| formula | space group | case | functional | surface energy γ [J m-2] |
|---|---|---|---|---|
| Bi8CuAl7(BO3)16 | P1 | (100) surface | r²SCAN | 0.9 |